Within PBEsol, fully quasi-harmonic, CaTaN2 (space group R-3m) is found to have an average linear CTE at 300 K from full quasi-harmonic PBEsol calculations of 9.1 ppm/K.
Within a calculation of effective masses (r²SCAN on HSE06's structure, without spin-orbit coupling), LuCsS2 (space group No. 194) is found to have an average hole effective mass of 1.23 m₀, an electron density-of-states effective mass of 1.13 m₀, a lightest principal electron mass of 0.45 m₀, a maximum directional electron effective mass of 0.54 m₀, a CB to CB+1 separation ΔE at the CBM k-point of 0.67 eV and a hole density-of-states effective mass of 4.05 m₀.
CdNO3Br (space group No. 33) was studied in r²SCAN+rVV10, where its net spin moment equals 0.00 Bohr magnetons per atom.
LiHgBF6 (space group No. 1) was studied in DFT-HSE06, where its theoretical energy gap equals 6.37 eV.
cristobalite-type boron phosphate (space group No. 82) (wavelength: 532) was studied in at 532 nm, r²SCAN carried to HSE06's gap by Miller's rule, where its largest effective NLO coefficient among phase-matching directions at 532 nm equals 0.00 pm/V, its phase-matched second-harmonic figure of merit d_eff²/n³ at a fundamental wavelength of 532 nm equals 0.00 pm²/V², its powder SHG coefficient at 532 nm equals 0.66 pm/V and its maximum SHG coefficient d for all-parallel polarizations at 532 nm equals 0.90 pm/V.
AgK2AsCl6 (space group No. 87) was studied in r²SCAN+rVV10, where its formation energy per atom equals -1.41 eV/atom.
Within DFT-PBE, PdYCa (space group No. 62) is found to have a V/N of 27.0 Å^3/atom.
BeThN2 (space group C2/m) was studied in the learned potential PET-MAD, at its own relaxed structure and not DFT's, where its MLIP-optimized volume equals 14.98 Å^3/atom, its formation energy after relaxation with a machine-learned potential only equals -1.440 eV/atom and its MLIP hull distance at the MLIP-optimized geometry equals 152 meV per atom.
Within PBEsol, from the Fermi surface, Re2C (space group P63/mmc) is found to have an average plasma frequency of 6.22 eV.
Within DFT-r2SCAN, TaScS4 (space group No. 5) (remark: without LO-TO splitting) is found to have a highest phonon wavenumber at q = 0 (without LO–TO splitting) of 377 cm⁻¹.
TiP-type zirconium monophosphide was studied in DFT-PBEsol, where its formation energy per atom equals -1.49 eV/atom.
arsenopyrite iron sulfarsenide was studied in DFT-r2SCAN, where its high-frequency dielectric constant equals 21.07, its lowest optical phonon frequency equals 149 cm⁻¹, its ω_max(Γ) with LO–TO splitting equals 483 cm⁻¹, its greatest of the three principal refractive indices equals 4.65 and its average transverse effective charge of iron equals -5.55 e.